DFT results

- MgPd3Au3 in P63/m, (10-11) slab, 7.6-Å-thick slab: r2SCAN+D3(BJ)-ATM work function 4.51 eV
- RuAsSe in P21, C substituting for As (site 1 of 2), 1 in 12: r2SCAN+D3(BJ)-ATM (remark: doubtful: it includes the strain energy of another functional's geometry) substitutional energy 3.92 eV
- Sn3GeSSe7 in Cm: PET-MAD-S 1.6+D3(BJ) (machine-learned potential) bulk modulus B 38 GPa
- PtAgF4 in Fmmm, cobalt substituting for platinum, sublattice concentration 1/4: PBEsol largest local spin magnetic moment μ_spin 1.659 μB
- Mo7Ag in P4/mmm: r2SCAN cell parameter a 6.301 angstrom, cell length c 3.192 angstrom
- stannite Cu2HgGeS4, phosphorus substituting for mercury, sublattice concentration 1/4: PBEsol (remark: doubtful) substitutional energy 1.86 eV
- BiSF in P63mc, (11-20) slab, 8.1-Å-thick slab: HSE06 surface energy 0.34 J m-2
- La8IrPt5 in I-4, neutral Ir-on-Pt antisite (site 2 of 2), 28-atom cell: HISS electronic density of states near the Fermi level (within about 0.4 eV) 0.637 states/eV per atom